Computed values

With DFT-PBEsol, we obtain for Li2O in Fm-3m (+2% biaxial strain in the (001) plane, other dimensions held) an average nearest-neighbour interatomic distance of 2.011 Å, a d_min(Li–first shell) of 2.011 Å and a longest Li–neighbour distance in the first coordination sphere of 2.011 Å.
With PW91, we obtain for Ta2PtAl5 in P4/mmm a density of states N(E) averaged over approximately E_F ± 0.2 eV of 0.807 states/eV per atom.
With DFT-PBEsol, we obtain for trigonal CSi7 in P3m1, No. 156 a cell volume per atom of 17.5 Å³ per atom.
Calculations on alpha-Ti in P63/mmc (+1.6% biaxial strain in the (0001) plane, other dimensions held) with DFT (r2SCAN) yield a lowest ω_opt(Γ) (< 0 if imaginary) of 150.0 cm^-1.